With PBEsol, we obtain for a neutral vacant Ni site (Va_Ni) in Co1 Ni2 Si4 Ti2 in P-3m1 (36 atoms per supercell) a near-Fermi-level density of states (DOS, window half-width ≈ 0.4 eV) of 0.490 states/eV per atom.